Calculated properties

Task: estimate the r2SCAN meta-GGA result for α-Cr.
Answer: DOS within ~0.2 eV of E_F 0.609 states/eV per atom, average electron speed at the Fermi level 5.677 10⁵ m/s, direction-averaged Drude plasma frequency 7.257 eV and product of resistivity and electron mean free path, averaged over directions 5.976 10⁻¹⁶ Ω m²

Task: estimate the DFT (PBE) result for Pt5RuGe2Si (Pm, no. 6) ((100) plane strained biaxially by +2%, remaining dimensions unchanged).
Answer: DOS within ~0.2 eV of E_F 0.521 states/eV per atom, strain energy 11.83 meV per atom and mean in-plane stress (negative in compression) 6.518 GPa

Task: estimate the PBE+D3(BJ) result for ordered ZrSe1.5Te0.5 (Cm, no. 8) (-0.5% (100) biaxial strain) (remark: doubtful).
Answer: DOS within ~0.2 eV of E_F 0.162 states/eV per atom

Task: estimate the DFT (PBEsol) result for LiDyPd4 (F-43m, no. 216).
Answer: DOS within ~0.2 eV of E_F 3.252 states/eV per atom, near-E_F spin polarization -81.70 % and maximum local spin moment 4.657 μ_B

Q: What does rSCAN give for rutile PtO2?
A: The DOS within ~0.2 eV of E_F is 0.346 states/eV per atom.

Task: estimate the DFT (PBE) result for L10 NiFe (P4/mmm, no. 123) (initial space group P4/mmm).
Answer: DOS within ~0.2 eV of E_F 0.614 states/eV per atom, average electron speed at the Fermi level 4.614 10⁵ m/s, near-E_F spin polarization -28.63 % and maximum local spin moment 2.559 μ_B
When Fe0.5Ni0.5 (alloy, Fm-3m) is measured, the ordered moment is 2.54 μB (single crystal, for Fe, 300 K, disordered, neutron scattering).

Task: estimate the optB88-vdW result for VN (P63mc, no. 186).
Answer: DOS within ~0.2 eV of E_F 0.511 states/eV per atom and average electron speed at the Fermi level 2.293 10⁵ m/s

Task: estimate the DFT-LDA result for ReMoO6 (Amm2, no. 38).
Answer: DOS within ~0.2 eV of E_F 0.184 states/eV per atom

Q: What does DFT (PBEsol) give for MnMg2In (Fm-3m, no. 225)?
A: The DOS within ~0.2 eV of E_F is 0.647 states/eV per atom, the average electron speed at the Fermi level is 5.378 10⁵ m/s, the near-E_F spin polarization is -46.26 % and the maximum local spin moment is 3.735 μ_B.

Task: estimate the WC result for PtPdNi2 (Pmmm, no. 47).
Answer: DOS within ~0.2 eV of E_F 1.544 states/eV per atom, average electron speed at the Fermi level 2.466 10⁵ m/s, near-E_F spin polarization -63.69 % and maximum local spin moment 0.778 μ_B

Task: estimate the DFT (PBEsol) result for WCrAl8 (C2/m, no. 12).
Answer: DOS within ~0.2 eV of E_F 0.433 states/eV per atom, near-E_F spin polarization 7.00 % and maximum local spin moment 0.869 μ_B

Q: What does rev-vdW-DF2 give for W2O3S3 (Cmm2, no. 35) (pressurized to 2 GPa)?
A: The DOS within ~0.2 eV of E_F is 0.125 states/eV per atom.

Q: What does TPSS give for Sr2RuTiO6 (P4/mmm, no. 123) (+1.6% (001) biaxial strain)?
A: The DOS within ~0.2 eV of E_F is 0.351 states/eV per atom and the near-E_F spin polarization is 16.60 %.

Task: estimate the DFT (PBEsol) result for ordered Ta0.5Nb0.5C (Pmma, no. 51) (lattice parameters set to TaNbN2 values).
Answer: DOS within ~0.2 eV of E_F 0.493 states/eV per atom, VRH shear modulus G 155.6 GPa, modulus of elasticity (Hill average) 412.2 GPa, Poisson's ratio (Hill) 0.325, polycrystalline P-wave velocity 7.113 km s⁻¹ and polycrystalline transverse sound velocity 3.623 km s⁻¹

Task: estimate the DFT (PBEsol) result for HfZr2CrN4 (C2/m).
Answer: DOS within ~0.2 eV of E_F 0.323 states/eV per atom, near-E_F spin polarization -38.95 % and maximum local spin moment 1.290 μ_B

Q: What does DFT (PBE) give for Hf2Nb2TiC5 (I4mm, no. 107) (pressurized to 2 GPa)?
A: The DOS within ~0.2 eV of E_F is 0.272 states/eV per atom.